- trigonal Ga3AsSb2 (space group P-3m1): HSE06 hybrid DFT calculated band gap 0.00 eV
- LaAu2Zn2 (space group I4/mmm): MACE-MPA-0 (machine-learned potential) volume 21.2 Å³ per atom
- chalcopyrite CuInSe2: r²SCAN0 calculated smallest direct gap 1.569 eV [experiment: band gap = 1.04 eV (chalcopyrite, 300 K)]
- orthorhombic TaNbSi (tantalum niobium silicide) (space group Fmmm): HSE06 hybrid DFT bulk modulus 221 GPa
- trigonal AcCuTeO6 (space group P312): MACE-MPA-0 (machine-learned potential) lowest optical phonon at the zone centre (negative if imaginary) 93.43 cm⁻¹
- orthorhombic Al5PAs2Sb2 (space group Imm2): HSE12s calculated smallest direct gap 1.571 eV, hole mass (harmonic mean over directions) 0.254 m_e, shear modulus (Hill average) 41.17 GPa, Young's modulus (Hill average) 103.4 GPa, Poisson's ratio (Hill average) 0.256, Vickers hardness (empirical estimate) 6.217 GPa
- tetragonal Y-Cu-Sn compound Y2CuSn (space group P4/mmm): DFT (PBEsol) (remark: without LO-TO splitting) top optical phonon 202 cm⁻¹
- tetragonal Lu-Ta-Ru compound LuTa2Ru3 (space group P4/mmm): r2SCAN meta-GGA energy of formation -0.51 eV per atom
- triclinic LaYO4 (lanthanum yttrium oxide) (space group P1): DFT (PBEsol) volume 13.9 Å³ per atom
- NbPtCu (space group P-6m2): SCAN+rVV10 energy of formation -0.55 eV per atom
- CaNi3B (space group P4mm): HSE06 hybrid DFT (remark: without LO-TO splitting) top optical phonon 494 cm⁻¹
- YMn2In (space group R3m): AM05 (remark: doubtful: a missing or small moment may come from starting with too little spin, or none) net moment 0.00 μB per atom
- hexagonal La-Pt-Zn compound LaPtZn (space group P-6m2): HSE06 hybrid DFT elastic constant C44 16.41 GPa
- rhombohedral In3Al2P2As3 (space group R3m), under biaxial strain of -1% in the (0001) plane: DFT (PBEsol) lowest optical phonon at the zone centre (negative if imaginary) 33.90 cm⁻¹
- tetragonal Co2PtPdSi2 (cobalt platinum palladium silicide) (space group P4mm), uniaxially strained by +1.5% along [110]: vdW-DF-cx volume 12.6 Å³ per atom
- Hf2VMo2 (space group R-3m), +3.6% uniaxial strain along [11-20], other dimensions held: HSE06 hybrid DFT (remark: without LO-TO splitting) top optical phonon 233 cm⁻¹
- MgNbNi2 (space group P4/mmm): r2SCAN meta-GGA volume 13.9 Å³ per atom
- MAX-phase V2CGe, sheared by +3.38% between the [1-100] and [11-20] axes: r2SCAN meta-GGA density of states within about 0.2 eV of the Fermi level 0.596 states/eV per atom, energy relative to the unstrained cell 3.785 meV/atom, shear stress 3.051 GPa
- half-Heusler LuNiSb: DFT (PBEsol) shear modulus (Hill average) 67.67 GPa, Young's modulus (Hill average) 167.8 GPa, elastic constant C11 212.2 GPa, elastic constant C12 55.11 GPa, elastic constant C44 61.25 GPa
- Sr5SSe4 (space group I4/mmm): MACE-MPA-0 (machine-learned potential) shear modulus (Hill average) 29.19 GPa, Young's modulus (Hill average) 71.53 GPa, elastic constant C11 80.15 GPa, elastic constant C12 32.54 GPa, elastic constant C13 17.32 GPa, elastic constant C33 96.08 GPa
- Cd2HgZnTe4 (space group P3m1), +4.5% shear strain between [0001] and [11-20]: PET-OMAD-S (machine-learned potential) lowest optical phonon at the zone centre (negative if imaginary) 18.86 cm⁻¹
- Ag2CdI4 (space group I-42m), +1.2% biaxial strain in the (100) plane: HSE06 hybrid DFT calculated smallest direct gap 2.933 eV, energy relative to the unstrained cell 0.467 meV/atom, mean in-plane stress, positive in tension 0.155 GPa
- hexagonal AuRhO2 (gold rhodium oxide) (space group P63/mmc): r2SCAN meta-GGA mean electron mass 0.55 electron masses
- BaTiP2O8 (space group P-3m1): r2SCAN meta-GGA (remark: doubtful) hole mass (harmonic mean over directions) 2.033 m_e